* diamond cubic Si in Fd-3m, Pt on Si's site, charge -1, spin 1/2, about C1 symmetry, nucleus: Pt with 4 Si at 2.31 to 2.34 Å, part of the defect and with the most spin: HSE (remark: transition-metal guests' couplings missed their lab check; not the lowest state that a search found; the ground state is unsure; much of the isotropic part may be the PAW potential's error; the orbital term is left out, and may be large) isotropic ¹⁹⁵Pt hyperfine coupling constant A_iso -308 MHz